Calculations on the reaction HF(g) → HF(surface, split or whole) on fluorinated bixbyite In2O3(111), with 3.4 bridging F per nm², after adsorbing 3.4 HF per nm² (1.78 nm² cell) with RPBE//r2SCAN+rVV10 (remark: not checked against measurements; a rebuilt layer, which a real surface needn't reach) yield an avg. reaction energy, zero to current coverage of -0.64 eV and a coverage-averaged reaction energy, 2.3 nm⁻² → this coverage of -0.74 eV.

With HSE06//r2SCAN+rVV10, we obtain for the reaction HBr(g) → HBr(surface, split or whole) on AlN(101̄0) slab with 6.5 HBr per nm² adsorbed on its originally bare surface (lateral cell area of 0.93 nm²) (remark: not checked against measurements) an avg. reaction energy, zero to current coverage of -2.78 eV and a coverage-averaged reaction energy, 4.3 nm⁻² → this coverage of -1.71 eV.

Calculations on the reaction H(g) → H(surface) on Ni(111) surface carrying 9.6 adsorbed hydrogen atoms per nm², with no termination before adsorption (lateral cell area of 0.62 nm²) with r2SCAN+rVV10 (remark: this method missed its lab check; its electronic state is in doubt) yield an avg. reaction energy, zero to current coverage of -2.92 eV.

Calculations on the reaction 1/2 Br2(g) → Br(surface) on initially bare Al(111), after adsorbing 3.6 Br per nm² (0.83 nm² cell) with r2SCAN+rVV10 (remark: this method missed its lab check) yield an avg. reaction energy, zero to current coverage of -1.85 eV and a coverage-averaged reaction energy, 1.2 nm⁻² → this coverage of -1.83 eV.

Calculations on the reaction H(g) → H(surface) on initially bare amorphous InGaZnO₄ surface at hydrogen coverage of 6.9 atoms nm⁻² (lateral cell area of 1.16 nm²) with rev-vdW-DF2//r2SCAN+rVV10 (remark: not checked against measurements; a rebuilt layer, which a real surface needn't reach; one patch of a glass that a learned potential made) yield an avg. reaction energy, zero to current coverage of -2.94 eV.

Calculations on the reaction HF(g) → F(surface) + 1/2 H2(g) on bare InP(110) following fluorine adsorption, 20.4 × 10¹⁴ cm⁻² F added (lateral cell area of 1.47 nm²) with r2SCAN+rVV10 (remark: this method missed its lab check on metals; a rebuilt layer, which a real surface needn't reach) yield an avg. reaction energy, zero to current coverage of -0.68 eV.

Calculations on the reaction Cl(surface) + 1/2 F2(g) → F(surface) + 1/2 Cl2(g) on Si₀.₅Ge₀.₅(100)(2×1) with one Cl per dimer atom, after Cl-to-F exchange of 6.5 Cl/nm² (lateral cell area of 1.23 nm²) with RPBE//r2SCAN+rVV10 (remark: r2SCAN+rVV10 missed its lab check on metals; a rebuilt layer, which a real surface needn't reach; one random arrangement of the alloy) yield an avg. reaction energy, zero to current coverage of -2.01 eV.

Calculations on the reaction H2O(g) → O(surface) + H2(g) on Ge(100) slab with O surface coverage of 6.3 atoms per square nanometre, built from the bare p(2×2) surface with buckled dimers (lateral cell area of 1.28 nm²) with rev-vdW-DF2//r2SCAN+rVV10 (remark: r2SCAN+rVV10 missed its lab check on metals; a rebuilt layer, which a real surface needn't reach) yield an avg. reaction energy, zero to current coverage of -0.24 eV.

Calculations on the reaction HBr(g) → HBr(surface, split or whole) on initially bare monoclinic HfO2(-111), after adsorbing 10.7 HBr per nm² (1.31 nm² cell) with r2SCAN+rVV10 (remark: not checked against measurements; a rebuilt layer, which a real surface needn't reach) yield an avg. reaction energy, zero to current coverage of -1.04 eV and a coverage-averaged reaction energy, 6.9 nm⁻² → this coverage of -0.25 eV.

Calculations on the reaction OH(surface) + 1/2 Cl2(g) → Cl(surface) + 1/2 O2(g) + 1/2 H2(g) on hydroxylated anatase TiO₂(001), with 4.7 terminal OH per nm², after replacing 3.1 OH per nm² by Cl (lateral cell area of 1.28 nm²) with HSE06//r2SCAN+rVV10 (remark: not checked against measurements) yield an avg. reaction energy, zero to current coverage of 1.64 eV.

With HSE06//r2SCAN+rVV10, we obtain for the reaction H(g) → H(surface) on initially bare wurtzite ZnO(10-10), after adsorbing 11.9 H per nm² (1.34 nm² cell) (remark: not checked against measurements) an avg. reaction energy, zero to current coverage of -2.54 eV.

Calculations on the reaction HF(g) → HF(surface, split or whole) on rearranged form of amorphous SiO2 with F, after adsorbing 1.4 HF per nm² (1.45 nm² cell) with RPBE//r2SCAN+rVV10 (remark: not checked against measurements; a rebuilt layer, which a real surface needn't reach; one patch of a glass that a learned potential made) yield an avg. reaction energy, zero to current coverage of -0.73 eV and a coverage-averaged reaction energy, 0.7 nm⁻² → this coverage of -0.56 eV.

Calculations on the reaction Cl(g) → Cl(surface) on Cu(111) surface carrying 6.1 adsorbed chlorine atoms per nm², with no termination before adsorption (lateral cell area of 0.66 nm²) with RPBE//r2SCAN+rVV10 (remark: r2SCAN+rVV10 missed its lab check) yield an avg. reaction energy, zero to current coverage of -2.78 eV.

With r2SCAN+rVV10, we obtain for the reaction HF(g) → HF(surface, split or whole) on rearranged form of amorphous Al2O3 with F, after adsorbing 0.9 HF per nm² (1.11 nm² cell) (remark: not checked against measurements; a rebuilt layer, which a real surface needn't reach; one patch of a glass that a learned potential made) an avg. reaction energy, zero to current coverage of -1.71 eV.

Calculations on the reaction HBr(g) → Br(surface) + 1/2 H2(g) on bare NiAl(110) following bromine adsorption, 1.1 × 10¹⁴ cm⁻² Br added (lateral cell area of 0.92 nm²) with rev-vdW-DF2//r2SCAN+rVV10 (remark: r2SCAN+rVV10 missed its lab check) yield an avg. reaction energy, zero to current coverage of -1.24 eV.

With r2SCAN+rVV10, we obtain for the reaction N(surface) + 1/2 O2(g) → O(surface) + 1/2 N2(g) on initially bare cubic TaN(100), after replacing 7.8 N per nm² by O (lateral cell area of 0.77 nm²) (remark: not checked against measurements; a rebuilt layer, which a real surface needn't reach; the starting surface has a lower form) an avg. reaction energy, zero to current coverage of -2.65 eV.